Calculated properties

m-HfO₂, Hf-site Mg neighboring Hf-site W, charge -2, spin 1, about C1 symmetry, nucleus: Hf with 7 O at 2.04 to 2.24 Å, 3.42 Å from the atom with the most spin | r²SCAN on HSE06 geometries (remark: hardly checked against measurements for such a metal; the isotropic part lacks core polarization) | ¹⁷⁷Hf Fermi contact hyperfine interaction: 5.19 MHz | dipolar ¹⁷⁷Hf hyperfine coupling constant T (A∥ = a_iso + 2T): 0.15 MHz